Computed values

## Ge₂Sb₂Se₅ [Cm, #8]
DFT-r2SCAN results
crystal density: 5.419 g/cm3
average nearest-neighbor distance: 2.620 Å
unit cell dimension a: 12.74 Å
cell parameter along the b axis: 5.706 Å
c: 8.975 Å
β (conventional cell): 132.6 deg

## BiGaSe₂Te [Cm, #8]
rev-vdW-DF2 results
crystal density: 6.218 g/cm3
average nearest-neighbor distance: 2.580 Å
unit cell dimension a: 21.60 Å
cell parameter along the b axis: 4.152 Å
c: 6.729 Å
β (conventional cell): 92.91 deg

## ScYO₃ [C2/m, #12]
DFT-PBEsol results
crystal density: 4.526 g/cm3
average nearest-neighbor distance: 2.086 Å
unit cell dimension a: 12.06 Å
cell parameter along the b axis: 3.280 Å
c: 6.991 Å
β (conventional cell): 105.2 deg
lab value: ScYO3 (perovskite, Pnma): density 4.931 g/cm³ (from unit-cell volume)

## scandium niobate [P2₁, #4]
DFT-PBEsol results
crystal density: 5.183 g/cm3
average nearest-neighbor distance: 2.000 Å
unit cell dimension a: 5.006 Å
cell parameter along the b axis: 5.049 Å
c: 5.196 Å
β (conventional cell): 99.99 deg

## zinc-blende beryllium telluride
DFT-PBE results
crystal density: 4.982 g/cm3
average nearest-neighbor distance: 2.455 Å
unit cell dimension a: 5.669 Å
average distance from the Be site to its 4 nearest neighbors: 2.455 Å
lab value: density 5.09 g/cm³ (zincblende, calculated (X-ray) density), a = 5.626 Å (sphalerite, 298 K)

## Ti3AlC2 [P63/mmc]
DFT-r2SCAN results
crystal density: 4.243 g/cm3
average nearest-neighbor distance: 2.232 Å
unit cell dimension a: 3.072 Å
c: 18.64 Å
average first-shell bond length around the Ti site: 2.136 Å
lab value: density 4.21 g/cm³, a = 3.075 Å (312 MAX phase)

## BiSH [P4/nmm, #129]
DFT-PBE results
crystal density: 7.801 g/cm3
average nearest-neighbor distance: 2.596 Å
unit cell dimension a: 3.893 Å
c: 6.799 Å
average distance from the Bi site to its 4 nearest neighbors: 2.444 Å

## Pb₂HfNbO₆ [P4/mmm, #123], ordered P4/mmm structure with 67% unlike-atom pairs
DFT-r2SCAN results
crystal density: 9.484 g/cm3
average nearest-neighbor distance: 2.201 Å